Calculated properties

## SnSSe (S-Sn-Se from the bottom) on SnSe2 bilayer as its top layer slides from the AbC AcB into the AbC BaC stacking, stacking listed bottom to top, anions in uppercase, layers strained to a common in-plane lattice constant
HSE06-D3(BJ) on r2SCAN+rVV10 geometries results
remark: not checked against measurements
change in the electrostatic potential step (vacuum above minus below): -33.7 mV
switchable 2D polarization (half the magnitude of the change in the vertical dipole per area): 0.149 pC/m

## MoSSe homobilayer with atomic sequence S-Mo-Se-Se-Mo-S from the bottom, on the sliding pathway from AbA BcB to AbA CaC, with +4% biaxial strain applied, stacking notation starts at the bottom, capitals mark anions
HSE06-D3(BJ) on r2SCAN+rVV10 geometries results
remark: not checked against measurements
change in the electrostatic potential step (vacuum above minus below): 96.6 mV
switchable 2D polarization (half the magnitude of the change in the vertical dipole per area): 0.428 pC/m

## a bilayer of ZrSSe (S-Zr-Se from the bottom) on PtSe2 sliding from AbC AbC to AbC BcA stacking, sites lettered from the bottom, anions in capitals, strained to a common lattice
HSE06-D3(BJ) on r2SCAN+rVV10 geometries results
remark: not checked against measurements
change in the electrostatic potential step (vacuum above minus below): -103.0 mV
switchable 2D polarization (half the magnitude of the change in the vertical dipole per area): 0.456 pC/m